DFT results

* CsF3Ni (No. 160): r2SCAN+rVV10 calculated maximum gap around the Fermi energy 3.214 eV, calculated energy of the lowest unoccupied state relative to the highest occupied state 3.214 eV